Calculated properties

Within optB86b-vdW, LaInBr4 (I41/amd) is found to have a volume of 33 A^3/atom.
Within r²SCAN, TlNi2Se3 (P-6m2) is found to have a degree of spin polarisation of a current flowing in the best direction of 0.0 %, a maximal altermagnetic spin-splitting energy of 0.49 eV, an average altermagnetic spin splitting of 0.049 eV and an E(lowest non-altermagnetic order) − E(lowest altermagnetic order) of 9.4 meV per magnetic atom.
ordered Rb0.6Na0.4LuO2 (P-1) was studied in HSE06, where its calculated E_gap equals 4.8 eV.
Within r2SCAN+rVV10, BaNiSb (P63/mmc) (remark: the magnetic order is undecided) is found to have a largest local moment of 0.20 μ_B, a saturation magnetisation μ_0M_s of 0.04 T, a spin polarization ratio at the Fermi energy (absolute value) of 57 % and an E(lowest non-FM order) − E(FM) of 4 meV per magnetic atom.
Within r²SCAN, CdCrF6 (R-3) is found to have a density of 4.34 g/cm^3, a decomposition energy ΔE_d (compound minus competing phases) of -38 meV per atom and a cohesive energy of 3.89 eV/atom.
Within r2SCAN+U, Tl2Mn(H2P2O7)2·2H2O (P-1) is found to have an enthalpy of formation of -1.8 eV/atom.
CaIn2Te2I2 (P3m1) was studied in r2SCAN+rVV10, where its magnetic moment equals 0.0 μ_B/atom.
Nd3Fe4O12 (Pm) was studied in r2SCAN+U, where its volume equals 12 A^3/atom.
Within GGA-PBE, MgPdHg2Bi2 (F222) is found to have an enthalpy of formation of -0.2 eV/atom.
Cs4BSe2I3 (C2/m) was studied in r²SCAN, where its magnetic moment equals 0.0 μ_B/atom.
Within r2SCAN+rVV10, InSiI5 (P21/m) is found to have a density of 4.56 g/cm^3, a decomposition energy ΔE_d (compound minus competing phases) of 49 meV per atom and a cohesive energy of 2.56 eV/atom.
Within PBEsol against the same mixture, La(OH)3·5H2O (Cm) (compare: mixture) is found to have a PBEsol energy relative to the mixture of competing phases of -3 meV per atom.
ordered Sr0.5Ca0.5I2 (I-4m2) was studied in r2SCAN+rVV10, where its density equals 3.94 g/cm^3 and its cohesive energy equals 3.49 eV/atom.
LiYPdSn (F-43m) was studied in HSE06, where its volume equals 19 A^3/atom.
Within r²SCAN, Tl2CrTiCl6 (P1) is found to have a largest local moment of 3.57 μ_B and a saturation magnetisation μ_0M_s of 0.27 T.
PdHg (Pnma) was studied in r²SCAN, where its density equals 13.87 g/cm^3, its decomposition energy ΔE_d (compound minus competing phases) equals 42 meV per atom, its cohesive energy equals 2.46 eV/atom and its DOS at the Fermi level equals 0.29 per eV per atom. In the lab, PdHg (potarite, tetragonal, P4/mmm) shows a density of 15.09 g/cm³ (from X-ray cell).
Within GGA-PBE, NaSr3TaAs4 (C2) is found to have a magnetic moment of 0.0 μ_B/atom.
ferric oxychloride (Pmmn) was studied in r2SCAN+rVV10, where its density equals 3.68 g/cm^3, its decomposition energy ΔE_d (compound minus competing phases) equals 6 meV per atom and its cohesive energy equals 4.50 eV/atom. In experiments on it, the density is 3.606 g/cm³ (single crystal, X-ray density).
NiSnO2(OH)2 (P21) was studied in HSE06, where its calculated E_gap equals 3.4 eV.
Cr2BS4 (Fd-3m) was studied in GGA-PBE, where its enthalpy of formation equals -0.5 eV/atom.
TaWOs (I4mm) was studied in r²SCAN, where its modulus of rigidity (G) equals 117.3 GPa and its Young's modulus equals 312 GPa.
Within r²SCAN, CsFeF6 (R-3) is found to have an enthalpy of formation of -2.4 eV/atom.
Within r2SCAN+rVV10, K6BiH2Br (Pmn21) is found to have an enthalpy of formation of -0.7 eV/atom.
Within r²SCAN, ScMnGa (P4122) is found to have a density of 5.52 g/cm^3, a cohesive energy of 3.83 eV/atom and a DOS at the Fermi level of 0.78 per eV per atom.
Within GGA-PBEsol, Mg(BF4)I (P42/ncm) is found to have a density of 3.27 g/cm^3.
Zn2FeInO5 (P63/mmc) was studied in r2SCAN+U, where its magnetic moment equals 0.0 μ_B/atom.
Within r²SCAN, AlV2S4 (I41/amd) is found to have a density of 3.36 g/cm^3 and a cohesive energy of 4.82 eV/atom.
Within r2SCAN+rVV10, stannite Cu2CdSiTe4 is found to have a density of 5.86 g/cm^3, a decomposition energy ΔE_d (compound minus competing phases) of 5 meV per atom and a cohesive energy of 3.26 eV/atom. As measured, it has a density of 5.8811 g/cm³ (tetragonal, calculated from X-ray cell).
LiMoF4 (P2/c) was studied in r²SCAN, where its enthalpy of formation equals -2.8 eV/atom.
Cs2LiAuCl6 (C2/m) was studied in HSE06, where its calculated E_gap equals 1.8 eV.
Within r²SCAN, RbFe2P2 (I4/mmm) is found to have a density of 4.16 g/cm^3 and a cohesive energy of 3.85 eV/atom.
Within r²SCAN, CaCr2P2 (I4/mmm) is found to have a magnetic moment of 0.0 μ_B/atom.